First-principles data

r2SCANh run on Mg5SeS4 (space group I-4, no. 82) finished: magnetization M = 0.0 μB per atom
DFT (r2SCAN) run on U4CrSi3 (space group I4/mcm, no. 140) finished: volume = 20 A^3/atom